First-principles data

* Mo2Tc [P-3m1]: DFT-r2SCAN magnetic moment 0.00 μB/atom
* orthorhombic ScSI [Pmmn]: DFT-r2SCAN density 3.62 g/cm³, energy above competing phases -18 meV/atom, cohesive energy 4.63 eV/atom
* NiAs-type niobium monosulfide: DFT-r2SCAN calculated band gap 0.00 eV
* tetragonal Dy2Au2In intermetallic [P4/mbm]: DFT-r2SCAN (remark: 4f moments left out) magnetic moment 0.00 μB/atom